Calculated properties

| Compound | Space group | System | Method | Remark | Result |
|---|---|---|---|---|---|
| Mg₂HgI₄ | R3̄m | - | vdW-DF2 | - | frequency of the lowest Γ-point optical mode (negative values denote imaginary frequencies) 13.23 1/cm |
| InBi | P4/nmm | - | PBEsol | doubtful: it relaxed to a cell whose proportions differ from the given one's by over 8% | C13 30.65 GPa; C33 44.82 GPa; C44 31.23 GPa; ν (Hill average) 0.292; longitudinal sound velocity v_l (polycrystalline) 2.709 km/s; v_t (polycrystal) 1.468 km/s |
| PdTeSe | P3m1 | - | OFR2 | - | cell volume per atom 21.7 Å³ per atom |
| SrAgO2 | P4/mmm | +0.8% uniaxial strain along [001] | HSE06 | - | cell volume per atom 15.0 Å³ per atom |
| CsSrTlCl₆ | P312 | - | PBEsol | - | Hill shear modulus 4.03 GPa; VRH-averaged elastic modulus E 10.87 GPa; C11 22.34 GPa; C12 14.43 GPa; C13 8.85 GPa |
| AuBiIn | F4̄3m | - | r²SCAN | - | average DOS within approximately ±0.2 eV of the Fermi level 0.579 states/eV per atom; Fermi velocity averaged over the Fermi surface 8.331 10⁵ m/s |
| ScHfIrAg | F-43m | - | r²SCAN | - | cell volume per atom 18.2 Å³ per atom |
| YCu₅As | P4/mmm | - | PBEsol | without LO-TO splitting | highest phonon wavenumber at q = 0 (without LO–TO splitting) 216 1/cm |
| HfS₂ | Fd3̄m | - | PET-MAD-S 1.6+D3(BJ) (machine-learned potential) | - | E − E_1T 6.92 meV per atom |
| Mg₃Lu | Fm3̄m | - | SevenNet-0 (machine-learned potential) | - | frequency of the lowest Γ-point optical mode (negative values denote imaginary frequencies) 127.8 1/cm |
| SrAgIrGe₂ | I4̄m2 | - | PET-OMat-S (machine-learned potential) | - | frequency of the lowest Γ-point optical mode (negative values denote imaginary frequencies) 65.64 1/cm |
| BeCd2HgTe4 | I-42m | - | TASK | - | calculated band-gap energy 1.64 eV |